Computed values

When trigonal LiCaGaF6 (space group P312) is calculated with HSE06, the V/N is 12.3 Å³/atom.

We ran HSE06+D3 on AlSCl (space group P3m1) and found that its V/N is 24.0 Å³/atom.

We ran MACE-MPA-0 (machine-learned potential) on trigonal BeZnTe2 (space group P3m1) and found that its V/N is 26.3 Å³/atom.

When tetragonal ordered Sr0.75Ca0.25Ag2Al2 (space group I4mm) is calculated with r2SCAN, the V/N is 21.7 Å³/atom.

We ran r2SCAN+D3(BJ) on tetragonal SrRh2SiAs (space group I4mm) and found that its V/N is 18.0 Å³/atom.

We ran PBEsol on ZrNbBi (space group Fmmm) and found that its V/N is 21.8 Å³/atom.

When TiNb2Mo3 (space group Amm2) is calculated with PBEsol, the V/N is 16.0 Å³/atom.

When monoclinic Ti4CoNi3Si4 (space group Pm) is calculated with PBEsol, the V/N is 12.8 Å³/atom.

When orthorhombic CsRbInBr5 (space group Pmmm) is calculated with HSE06, the V/N is 41.6 Å³/atom.

When orthorhombic ordered GaSb0.5As0.5 (space group Cmmm) is calculated with r2SCAN (remark: doubtful: two programs disagree under PBEsol), the V/N is 27.1 Å³/atom.

We ran PET-MAD-S 1.6 (machine-learned potential) on YTaN2 (space group Pnma) and found that its V/N is 12.5 Å³/atom.

When orthorhombic BeZnS2 (space group Pmn2_1) is calculated with HSE06, the V/N is 16.9 Å³/atom.